TiNbSe4 (P2/m), (001) biaxial strain, ε_∥ = +2%, ε_⊥ = 0 by HSE06+D3(BJ) -> calculated energy gap 0.00 eV